Computed values

According to r2SCAN meta-GGA, CaNi2Sn2O7 (I4/mmm, tetragonal) (remark: not the ground state) has a lowest optical phonon at the zone centre (negative if imaginary) of -116.6 cm⁻¹. At the HSE06 hybrid DFT level, Nb2Pd (I4/mcm, tetragonal) shows a formation energy of -0.12 eV per atom.